Calculated properties

w-AlN, Be(Al), charge 0, spin 1/2, about C3v symmetry, nucleus: N with 3 Al at 1.88 to 1.89 Å, with the most spin by r2SCAN on HSE06 geometries => quadrupole coupling eQVzz/h of ¹⁴N 5.38 MHz, net spin on the atom (in its Voronoi cell) 0.727 electrons
adsorption structure of O2 on bare, non-hydroxylated α-Al2O3(1-102), coverage 0.82 per nm², intact by HSE06-D3//r2SCAN+rVV10 (remark: not checked against measurements) => adsorption energy (negative if bound) -0.21 eV
rock salt Al0.75Sc0.25N with Ca on 4.17% of the cation sites and O on 4.17% of the anion sites, stress-free, one quasi-random Al34Sc12Ca2N46O2 cell by GGA-PBEsol (remark: not checked against measurements) => lattice constant a 4.207 Å
bare Mo(110), gain peak (mostly the rock of CH3 bonded to C) in the infrared difference spectrum (after less before, reacting groups only, field normal to the surface, 20 cm-1 line width) of the step ZnEt2 → ZnEt* + Et*, 1.1 nm² cell by r2SCAN+rVV10 (remark: such values missed their lab check in r2SCAN+rVV10; the product may have lower forms) => harmonic wavenumber 1143 cm-1
β-Si3N4, Al(Si)-O(N) associate, in its lowest form at each charge by HSE (remark: not checked against measurements) => change in formation energy at a hydrostatic volume change of -1.5% (charge 0) 63 meV, change in formation energy at a hydrostatic volume change of +1.5% (charge 0) -65 meV, change in formation energy at -2% biaxial strain in the (001) plane (charge 0) 55 meV, change in formation energy at +2% biaxial strain in the (001) plane (charge 0) -99 meV, change in formation energy at -1% strain under uniaxial stress along [100] in the most favourable orientation (charge 0) -9 meV, change in formation energy at +1% strain under uniaxial stress along [100] in the most favourable orientation (charge 0) -30 meV
cubic AlSb [F-43m], Si(i), charge +2, no free-carrier scattering, 1e20 defects/cm³ by r2SCAN + T-matrix and Boltzmann transport (remark: this method missed its lab check on dopants that give free carriers; the defect's scattering is probably a little low) => mean phonon-defect scattering rate from the force-constant change alone (0.5 THz) 0.037 ns⁻¹, mean phonon-defect scattering rate from the force-constant change alone (1 THz) 0.98 ns⁻¹, mean phonon-defect scattering rate from the force-constant change alone (1.5 THz) 51 ns⁻¹, mean phonon-defect scattering rate from the force-constant change alone (2 THz) 55 ns⁻¹, mean phonon-defect scattering rate from the force-constant change alone (3 THz) 53 ns⁻¹
hexagonal TaN [P-62m], V_Ta–I complex, the lowest of the inequivalent Ta sites, I next to 3 N and 1 Ta by r²SCAN (remark: rough, from a coarse k-mesh) => relaxation volume 5.9 Å³
an O vacancy with added Cl near the interface of amorphous HfO2 on amorphous InGaZnO4, 5.7 Å into the amorphous HfO2 from interface 1 by HSE (remark: one site in one model; a lower structure may be missing; the passivant doesn't stay bonded at the defect; includes a wider rearrangement of the stack; its depth differs with its charge; not checked against measurements) => passivation reaction energy (negative if exothermic) exchanging atoms with Cl2 molecules (Fermi level at mid-gap of amorphous InGaZnO4) -0.05 eV, passivation reaction energy (negative if exothermic) from HCl, releasing 1/2 H2 (Fermi level at mid-gap of amorphous InGaZnO4) 0.93 eV
In-doped antipolar orthorhombic Pbca HfO2 with 6.25% In on the cation sites and 1.56% charge-compensating O vacancies on the O sites, clamped to the polar phase's (001) plane at +2% biaxial strain, in its own lowest orientation, one quasi-random Hf30In2O63 cell by r²SCAN (remark: not checked against measurements) => calculated band gap (counting any defect levels) 4.17 eV
BP on MoSSe (Se-Mo-S from the bottom) in AbA Ca stacking, sites lettered from the bottom, anions in capitals, strained to a common lattice by DFT-LDA (remark: not checked against measurements) => energy relative to AbA Bc stacking 43.59 meV per unit cell, interlayer spacing between the facing atomic planes 3.467 Å, electrostatic potential step (vacuum above minus below) -473.6 mV, interlayer breathing mode of rigid layers 47.9 cm-1
C [Fd-3m], Li on C's site, net spin 2 μB at charge +1 and 3 μB at charge 0 by HSE (remark: the spin is unsure) => mass-weighted displacement ΔQ between the charge states (+1/0) 1.45 amu^½ Å, largest displacement of an atom between the charge states (+1/0) 0.51 Å
alpha-quartz SiO2 [P3221], Al(Si)-S(O) associate, charge 0, spin 1/2, about C1 symmetry, nucleus: O with 1 Si at 1.59 Å and 1 Al at 1.71 Å, 2.85 Å from the atom with the most spin by r2SCAN on HSE06 geometries => quadrupole coupling eQVzz/h of ¹⁷O -3.02 MHz, net spin on the atom (in its Voronoi cell) 0.059 electrons
one carbon atom introduced into the amorphous Ta4N structure, in one cell, at the most stable site, with nearby atoms Ta 2.12, Ta 2.14, Ta 2.31, Ta 2.32, Ta 2.32, Ta 2.52 Å away by r²SCAN (remark: a learned potential made the glass) => Bader charge of C -1.89 e, rough partial volume of C 4.3 Å³, largest displacement of a host atom (one of Ta) 0.64 Å
V_Si defect in the near-interface region of SiO2-on-Si0.75Ge0.25(110) with Si0.75Ge0.25 pseudomorphically strained to Si, 6.5 Å into the Si0.75Ge0.25 from interface 2, at a site bonded to 2 Ge + 2 Si by HISS (remark: one site in one model; the same calculation in HSE06 missed its lab check) => effective correlation energy U (charge +1) 0.25 eV, effective correlation energy U (charge 0) 0.78 eV
bixbyite Y2O3, Ni(Y), on the Y site with 6 O neighbours at a mean 2.28 Å, net spin 2 μB at charge -1 and 1 μB at charge -2, in a metastable form at charge -1 by HISS => mass-weighted displacement ΔQ between the charge states (-1/-2) 5.96 amu^½ Å, largest displacement of an atom between the charge states (-1/-2) 0.71 Å
anatase TiO2 supercell of 16 formula units with 1 Er substituting for Ti and 1 F for O, lowest arrangement found, stress-free, space group Pm, the ideal anatase cell's axes a ≤ b by GGA-PBEsol (remark: the same calculation in r2SCAN+rVV10 missed its lab check; functionals disagree on whether it's polar; the cell is polar, so this may be a frozen ferroelectric's response) => soft-mode frequency along a 237 cm-1, soft-mode frequency along b 230 cm-1, soft-mode frequency along c 281 cm-1, soft-mode share of the ionic permittivity along a 0.59, soft-mode share of the ionic permittivity along b 0.36, soft-mode share of the ionic permittivity along c 0.12